First-principles data

formula & symmetry & case & theory & ionization potential [eV] \\
\hline
RbSr2TaO5 & Immm & (010) surface, 6.2 Å film & r2SCAN+D3(BJ)-ATM & 4.90 \\